Simulation summary

r2SCAN meta-GGA gives PdSnF₆ [R3̄] (remark: doubtful: two programs disagree under PBEsol) an a-axis length of 5.274 Å.
mBJ gives RbMg₄P₂As [P4/mmm] (+1.2% [100] uniaxial strain) a computed minimum direct band gap of 2.216 eV.
DFT (PBEsol) gives La₂NiZn [R3m] a bulk modulus of 30 GPa.
DFT (PBEsol) gives Rh2PtAl3 [P4/mmm] a wavenumber of the lowest-lying optical phonon at the Brillouin zone centre (negative if imaginary) of 93.02 1/cm.
PET-OMat-S (machine-learned potential) gives Dy₄Pt₄BiSb₃ [P4̄3m] a bulk modulus of 99 GPa.
HSE06 hybrid DFT gives GdCuOSe [P4/nmm] (+2.25% strain along [100], no Poisson relaxation) a magnetic moment of 1.75 μB per atom.
PET-OMAD-S (machine-learned potential) predicts that ordered Cs₀.₅Rb₁.₅KAs [P3m1] has an elastic stiffness coefficient c44 of 6.11 GPa, a Poisson's ratio νH in the Hill approximation of 0.268, a longitudinal sound speed in the polycrystalline material of 2.631 km s⁻¹, a transverse elastic wave velocity in the polycrystal of 1.482 km s⁻¹ and a θD^el of 143.2 K.
PET-OMAD-S (machine-learned potential) gives rock-salt NaBr [Fm-3m] (+1.12% shear strain between [110] and [001]) an E_strain of 0.095 meV/atom and a shear component of the stress tensor of 0.105 GPa.
DFT (PBEsol) gives Y₂AgGe [Amm2] a formation enthalpy of -0.64 eV/atom.
r2SCAN meta-GGA gives zinc-blende InSb [F-43m] (+2.4% uniaxial strain along [001], other dimensions held) an E_strain of 3.692 meV/atom and a uniaxial stress σ (positive in tension) of 1.430 GPa.
PET-OMat-S (machine-learned potential) gives Mo2IrSi3 [P4/mmm] (+1% biaxial strain in the (110) plane) a volume of 13.9 Å3/atom.
PET-OMat-S (machine-learned potential) predicts that potassium calcium bromide (KCaBr₃) [Cmcm] ((001) plane strained biaxially by -0.75%) has a volume of 33.5 Å3/atom.
r²SCAN+SOC predicts that Sc₂CuAl₃ [Cm] (keeping the Y₂CuAl₃ lattice) has a DOS within ~0.2 eV of EF of 0.667 states/eV per atom.
DFT (PBEsol) gives Eu2FeH6 [Fm-3m] (-0.5% biaxial strain in the (001) plane) a magnetic moment of 1.56 μB per atom.
r²SCAN+D3(BJ)-ATM+SOC predicts that BaMg₃La₂ [P4/mmm] (-3% [110] uniaxial strain) has a DOS within ~0.2 eV of EF of 0.884 states/eV per atom, an E_strain of 4.199 meV/atom and a uniaxial stress σ (positive in tension) of -1.358 GPa.
WC gives MgRh₅ [R32] a DOS within ~0.2 eV of EF of 1.445 states/eV per atom.